DFT results

Zr₆Cu₇Zn₁₆ in Fm3̄m
functional: r²SCAN
plasma frequency: 2.39 eV
rms Fermi velocity: 2.81 ×10⁵ m/s
resistivity times mean free path: 30.0 ×10⁻¹⁶ Ω m²

Hf₂TcIr in Fm3̄m
functional: r²SCAN
nearest neighbours (Hf–Ir): 2.81 Å
nearest neighbours (Hf–Tc): 2.81 Å